Calculated properties

We ran harmonic transition-state theory on rev-vdW-DF2 on MoO(OH)F<sub>2</sub>* → MoO<sub>2</sub>F<sub>2</sub>* + H* on Mo(110) (remark: this method missed its lab check on barriers) and found that its lg(k<sub>fwd</sub>/s⁻¹) at 200 °C is 7.0, its lg(k<sub>fwd</sub>/s⁻¹) at 300 °C is 8.1, its lg(k<sub>fwd</sub>/s⁻¹) at 400 °C is 8.9 and its log10 of the reverse reaction rate per site in s⁻¹ at unit coverages and 300 °C is -1.9.
We ran harmonic transition-state theory on rev-vdW-DF2 on the reaction H2* → 2 H* on Si-terminated tetragonal MoSi2(112) precovered with 12.1 Si per nm² (supercell area of 1.24 nm²) (remark: this method missed its lab check on clean surfaces' barriers; the surface itself rearranges; the layer rearranges into a lower form than its reference) and found that its lg(k<sub>fwd</sub>/s⁻¹) at 200 °C is 2.9, its lg(k<sub>fwd</sub>/s⁻¹) at 300 °C is 4.0, its lg(k<sub>fwd</sub>/s⁻¹) at 400 °C is 4.9, its log10 of the reverse reaction rate per site in s⁻¹ at unit coverages and 300 °C is -2.0 and its log10 of the reactive sticking coefficient at 300 °C is -7.4.
When the decomposition of surface-bound Al(C<sub>2</sub>H<sub>5</sub>)<sub>2</sub>(CH<sub>3</sub>) to surface-bound Al(C<sub>2</sub>H<sub>5</sub>)<sub>2</sub> and CH<sub>3</sub> on aluminum-terminated Al<sub>3</sub>Ti(110) is calculated with harmonic transition-state theory on rev-vdW-DF2 (remark: this method missed its lab check on barriers), the lg(k<sub>fwd</sub>/s⁻¹) at 200 °C is 12.4, the lg(k<sub>fwd</sub>/s⁻¹) at 300 °C is 12.4, the lg(k<sub>fwd</sub>/s⁻¹) at 400 °C is 12.4, the log10 of the reverse reaction rate per site in s⁻¹ at unit coverages and 300 °C is 9.9 and the log10 of the reactive sticking coefficient at 300 °C is 0.0.
When Al(N(CH<sub>3</sub>)<sub>2</sub>)2(C5H5)* → Al(N(CH<sub>3</sub>)<sub>2</sub>)(C5H5)* + N(CH<sub>3</sub>)<sub>2</sub>* on CoAl(110) (Al/Co termination) is calculated with harmonic transition-state theory on optB88-vdW//rev-vdW-DF2 (remark: the same calculation in rev-vdW-DF2 missed its lab check on barriers; the program warned about an electronic state), the lg(k<sub>fwd</sub>/s⁻¹) at 200 °C is 6.2, the lg(k<sub>fwd</sub>/s⁻¹) at 300 °C is 7.5 and the lg(k<sub>fwd</sub>/s⁻¹) at 400 °C is 8.4.
We ran harmonic transition-state theory on rev-vdW-DF2 on the reaction RhH* + H* → Rh* + H2* on Rh(111) (remark: this method missed its lab check on barriers) and found that its log10 of the forward rate constant in site⁻¹ s⁻¹ at 200 °C and unit coverages is 6.8, its log10 of the forward rate constant in site⁻¹ s⁻¹ at 300 °C and unit coverages is 8.1, its log10 of the forward rate constant in site⁻¹ s⁻¹ at 400 °C and unit coverages is 9.0 and its log10 of the reverse reaction rate per site in s⁻¹ at unit coverages and 300 °C is 12.8.
We ran harmonic transition-state theory on optB88-vdW//rev-vdW-DF2 on the reaction Me-amd* + NH3* → HMe-amd* + NH2* on Ru(10-11) (HMe-amd: N,N'-dimethylacetamidine, Me-amd: N,N'-dimethylacetamidinate) (remark: the same calculation in rev-vdW-DF2 missed its lab check on barriers; the barrier may be too low, as DFT didn't follow the whole path) and found that its log10 of the forward rate constant in site⁻¹ s⁻¹ at 200 °C and unit coverages is 3.0, its log10 of the forward rate constant in site⁻¹ s⁻¹ at 300 °C and unit coverages is 4.4, its log10 of the forward rate constant in site⁻¹ s⁻¹ at 400 °C and unit coverages is 5.4 and its log10 of the reverse reaction rate per site in s⁻¹ at unit coverages and 300 °C is 6.3.
We ran harmonic transition-state theory on rev-vdW-DF2 on AlHI<sub>2</sub>(a) → AlI<sub>2</sub>(a) + H(a) on NiAl(110)-Al/Ni (remark: this method missed its lab check on barriers) and found that its lg(k<sub>fwd</sub>/s⁻¹) at 200 °C is 12.9, its lg(k<sub>fwd</sub>/s⁻¹) at 300 °C is 13.0, its lg(k<sub>fwd</sub>/s⁻¹) at 400 °C is 13.0, its log10 of the reverse reaction rate per site in s⁻¹ at unit coverages and 300 °C is 11.5 and its log10 of the reactive sticking coefficient at 300 °C is 0.0.
We ran harmonic transition-state theory on rev-vdW-DF2 on the reaction Zr(N(CH3)2)2* → Zr(N(CH3)2)* + N(CH3)2* on Si-terminated ZrSi2(021) (axes c < a < b) (remark: this method missed its lab check on barriers) and found that its lg(k<sub>fwd</sub>/s⁻¹) at 200 °C is 3.5, its lg(k<sub>fwd</sub>/s⁻¹) at 300 °C is 5.2, its lg(k<sub>fwd</sub>/s⁻¹) at 400 °C is 6.4 and its log10 of the reverse reaction rate per site in s⁻¹ at unit coverages and 300 °C is 1.6.
We ran harmonic transition-state theory on rev-vdW-DF2 on CH<sub>3</sub>OH* → CH<sub>3</sub>O* + H* on W(110) (remark: this method missed its lab check on barriers) and found that its lg(k<sub>fwd</sub>/s⁻¹) at 200 °C is 10.9, its lg(k<sub>fwd</sub>/s⁻¹) at 300 °C is 11.2, its lg(k<sub>fwd</sub>/s⁻¹) at 400 °C is 11.4, its log10 of the reverse reaction rate per site in s⁻¹ at unit coverages and 300 °C is -1.9 and its log10 of the reactive sticking coefficient at 300 °C is 0.0.
We ran harmonic transition-state theory on RPBE//rev-vdW-DF2 on the Al-terminated γ-TiAl(110) surface reaction TiCl<sub>4</sub>* + Al(N(CH<sub>3</sub>)<sub>2</sub>)3* → TiCl<sub>3</sub>* + Al(N(CH<sub>3</sub>)<sub>2</sub>)3Cl* and found that its log10 of the forward rate constant in site⁻¹ s⁻¹ at 200 °C and unit coverages is 1.5, its log10 of the forward rate constant in site⁻¹ s⁻¹ at 300 °C and unit coverages is 3.6 and its log10 of the forward rate constant in site⁻¹ s⁻¹ at 400 °C and unit coverages is 5.0.
When the surface step AlH(CH<sub>3</sub>)<sub>2</sub>* + IrF<sub>6</sub>* → AlH(CH<sub>3</sub>)<sub>2</sub>F* + IrF<sub>5</sub>* on the Al/Ir-terminated (110) face of IrAl is calculated with harmonic transition-state theory on rev-vdW-DF2 (remark: this method missed its lab check on barriers; a bond is so stretched that an adsorbate may be little more than its pieces; the surface itself rearranges; the barrier may be far too high, as the path may not begin at the reactant's lowest pose; the saddle is mainly another motion than the bond's breaking; further bonds break past the saddle), the log10 of the forward rate constant in site⁻¹ s⁻¹ at 200 °C and unit coverages is 5.1, the log10 of the forward rate constant in site⁻¹ s⁻¹ at 300 °C and unit coverages is 6.3 and the log10 of the forward rate constant in site⁻¹ s⁻¹ at 400 °C and unit coverages is 7.2.
We ran harmonic transition-state theory on rev-vdW-DF2 on the reaction MoO(NH2)Cl2* + H* → MoO(NH2)Cl* + HCl* on Mo/N-terminated β-Mo2N(001) (remark: this method missed its lab check on barriers; the program warned about an electronic state; only an estimate, as no saddle converged) and found that its log10 of the forward rate constant in site⁻¹ s⁻¹ at 200 °C and unit coverages is -14.2, its log10 of the forward rate constant in site⁻¹ s⁻¹ at 300 °C and unit coverages is -9.1, its log10 of the forward rate constant in site⁻¹ s⁻¹ at 400 °C and unit coverages is -5.5 and its log10 of the reverse reaction rate per site in s⁻¹ at unit coverages and 300 °C is 9.2.
When the CuAl₂(001) surface reaction AlCl₃* → AlCl₂* + Cl* (θ phase, Al-terminated slab, 21.9 at./nm² of preadsorbed Cu) (1.46 nm² cell) is calculated with harmonic transition-state theory on rev-vdW-DF2 (remark: this method missed its lab check on clean surfaces' barriers; the surface itself rearranges; the layer rearranges into a lower form than its reference; an adsorbed state may be short-lived; the layer has a lower arrangement that the search missed; the barrier may be too high, as the path starts above the reactants' lowest state; the saddle has no imaginary mode on a rigid slab; counts from the reactant's rearranged layer; the top may be too high, as its layer is in a higher form than the reactant's; the layer is metastable; the saddle is mainly another motion than the bond's breaking; may be too fast, as any rise to the separated fragments isn't counted), the lg(k<sub>fwd</sub>/s⁻¹) at 200 °C is 4.0, the lg(k<sub>fwd</sub>/s⁻¹) at 300 °C is 5.5 and the lg(k<sub>fwd</sub>/s⁻¹) at 400 °C is 6.5.
We ran harmonic transition-state theory on RPBE//rev-vdW-DF2 on the reaction C2H4* → CH2CH* + H* on Si-terminated TiSi(210) (axes b < c < a) and found that its lg(k<sub>fwd</sub>/s⁻¹) at 200 °C is 5.0, its lg(k<sub>fwd</sub>/s⁻¹) at 300 °C is 6.4, its lg(k<sub>fwd</sub>/s⁻¹) at 400 °C is 7.3, its log10 of the reverse reaction rate per site in s⁻¹ at unit coverages and 300 °C is 5.5 and its log10 of the reactive sticking coefficient at 300 °C is -10.4.
When the reaction Ni(CO)4* → Ni(CO)3* + CO* on Si-terminated NiSi2(111) is calculated with harmonic transition-state theory on r²SCAN+rVV10//rev-vdW-DF2 (remark: the same calculation in rev-vdW-DF2 missed its lab check on barriers), the lg(k<sub>fwd</sub>/s⁻¹) at 200 °C is 7.6, the lg(k<sub>fwd</sub>/s⁻¹) at 300 °C is 8.3, the lg(k<sub>fwd</sub>/s⁻¹) at 400 °C is 8.8, the log10 of the reverse reaction rate per site in s⁻¹ at unit coverages and 300 °C is 6.1 and the log10 of the reactive sticking coefficient at 300 °C is -4.4.
We ran harmonic transition-state theory on optB88-vdW//rev-vdW-DF2 on the reaction CH3NCH2* → CH2NCH2* + H* on Ni-terminated δ-Ni2Si(100) (axes b < a < c) (remark: the same calculation in rev-vdW-DF2 missed its lab check on barriers) and found that its lg(k<sub>fwd</sub>/s⁻¹) at 200 °C is 4.9, its lg(k<sub>fwd</sub>/s⁻¹) at 300 °C is 6.1, its lg(k<sub>fwd</sub>/s⁻¹) at 400 °C is 6.9, its log10 of the reverse reaction rate per site in s⁻¹ at unit coverages and 300 °C is 9.7 and its log10 of the reactive sticking coefficient at 300 °C is 0.0.
When bond scission in SiBr<sub>3</sub>N(CH<sub>3</sub>)<sub>2</sub>* giving N(CH<sub>3</sub>)<sub>2</sub>* and SiBr<sub>3</sub>* on C49-TiSi<sub>2</sub>(021) terminated by Si atoms (lattice constants a < c < b) is calculated with harmonic transition-state theory on r²SCAN+rVV10//rev-vdW-DF2 (remark: the same calculation in rev-vdW-DF2 missed its lab check on barriers; only an estimate, as no saddle converged), the lg(k<sub>fwd</sub>/s⁻¹) at 200 °C is -2.6, the lg(k<sub>fwd</sub>/s⁻¹) at 300 °C is 0.1, the lg(k<sub>fwd</sub>/s⁻¹) at 400 °C is 2.0, the log10 of the reverse reaction rate per site in s⁻¹ at unit coverages and 300 °C is -8.0 and the log10 of the reactive sticking coefficient at 300 °C is -12.1.
When the reaction Al(CH3CH(CH2)CH3)2Cl* → Al(CH3CH(CH2)CH3)2* + Cl* on Al/Rh-terminated RhAl(110) is calculated with harmonic transition-state theory on RPBE//rev-vdW-DF2 (remark: an adsorbate has partly split), the lg(k<sub>fwd</sub>/s⁻¹) at 200 °C is 11.7, the lg(k<sub>fwd</sub>/s⁻¹) at 300 °C is 11.9 and the lg(k<sub>fwd</sub>/s⁻¹) at 400 °C is 12.0.
We ran harmonic transition-state theory on r²SCAN+rVV10//rev-vdW-DF2 on H scission step SiHOC(CF<sub>3</sub>)(CHC(CF<sub>3</sub>)(O))* → SiOC(CF<sub>3</sub>)(CHC(CF<sub>3</sub>)(O))* + H* on the (111) facet of Ir (remark: the same calculation in rev-vdW-DF2 missed its lab check on barriers) and found that its lg(k<sub>fwd</sub>/s⁻¹) at 200 °C is 10.4, its lg(k<sub>fwd</sub>/s⁻¹) at 300 °C is 10.9, its lg(k<sub>fwd</sub>/s⁻¹) at 400 °C is 11.3 and its log10 of the reverse reaction rate per site in s⁻¹ at unit coverages and 300 °C is 9.2.